Simulation summary

Q: What does r2SCAN give for ordered RhSn$_{0.5}$Ge$_{0.5}$ in P2$_1$/c?
A: The states at the Fermi level is 0.43 per eV per atom.

Task: estimate the r2SCAN+rVV10 result for B2 CeTe.
Answer: states at the Fermi level 0.70 per eV per atom

Q: What does r2SCAN give for Ti$_2$IrPdAl$_2$ intermetallic in P$\bar{6}$m2?
A: The states at the Fermi level is 0.77 per eV per atom.

Q: What does r2SCAN give for Nb6VW5 in Immm?
A: The states at the Fermi level is 0.69 per eV per atom.

Task: estimate the r2SCAN result for the lanthanum cobalt germanide LaCo$_4$Ge$_2$ in P4$_2$/mnm.
Answer: states at the Fermi level 0.61 per eV per atom

Task: estimate the r2SCAN+rVV10 result for Pt$_2$SnBi$_2$ intermetallic in P2$_1$/m.
Answer: states at the Fermi level 0.38 per eV per atom

Task: estimate the r2SCAN result for Ta$_2$NbIr$_3$ intermetallic in Imma.
Answer: states at the Fermi level 0.67 per eV per atom

Q: What does r2SCAN give for Sr$_3$PtAu intermetallic in Cmmm?
A: The states at the Fermi level is 0.38 per eV per atom.

Task: estimate the r2SCAN result for Ti$_2$MnIr intermetallic in P4/mmm.
Answer: states at the Fermi level 0.20 per eV per atom

Task: estimate the r2SCAN result for NiPtSn in P21/m.
Answer: states at the Fermi level 0.53 per eV per atom

Q: What does r2SCAN give for CuAgGa$_4$ intermetallic in P4/mmm?
A: The states at the Fermi level is 0.27 per eV per atom.

Q: What does r2SCAN give for the calcium iridium germanide CaIrGe in Pnma?
A: The states at the Fermi level is 0.47 per eV per atom.

Q: What does r2SCAN give for the iron aluminum boride Fe$_6$AlB$_2$ in Immm?
A: The states at the Fermi level is 0.50 per eV per atom.

Task: estimate the r2SCAN result for FeRh$_9$Pt$_2$ intermetallic in P4/mmm.
Answer: states at the Fermi level 1.24 per eV per atom

Task: estimate the r2SCAN result for Fe6CoGe in P4/mmm.
Answer: states at the Fermi level 0.56 per eV per atom

Q: What does r2SCAN give for Sr2Co5B4 in Fmmm?
A: The states at the Fermi level is 0.45 per eV per atom.

Task: estimate the r2SCAN result for CaLaIn2 in P4/mmm.
Answer: states at the Fermi level 0.52 per eV per atom

Q: What does r2SCAN give for Ho$_5$Ga$_3$ intermetallic in P6$_3$/mcm?
A: The states at the Fermi level is 0.90 per eV per atom.

Task: estimate the r2SCAN result for KBaHg$_6$ intermetallic in P$\bar{6}$m2.
Answer: states at the Fermi level 0.51 per eV per atom

Task: estimate the r2SCAN result for TiCr intermetallic in P6$_3$/mmc.
Answer: states at the Fermi level 0.40 per eV per atom

Q: What does r2SCAN give for ZrCuInGa intermetallic in Pmmm?
A: The states at the Fermi level is 0.30 per eV per atom.

Task: estimate the r2SCAN result for the yttrium nickel silicide Y$_3$Ni$_2$Si$_4$ in C2/m.
Answer: states at the Fermi level 0.50 per eV per atom

Task: estimate the r2SCAN result for CaAcMg2 in Fm-3m.
Answer: states at the Fermi level 0.95 per eV per atom

Q: What does r2SCAN give for Hf2Au3 in P4/nmm?
A: The states at the Fermi level is 0.29 per eV per atom.